Crystal; Case; Theory; Remark; Shortest Cu–Cu bond length [Å]; Largest bonded Cu–Cu distance [Å]; r(Cu_surf–Ge_ads) [Å]
adsorbate-free Cu(111); "surface Cu atom (bonded to 9 Cu, and to Ge of the adsorbate; level with the adsorbate-free surface's top heavy atom) beside intact adsorbed Ge(OMe)4, adsorbed at an areal density of 1.14/nm²"; r2SCAN+rVV10; at best metastable, as a reacted form is lower; 2.47; 2.66; 2.35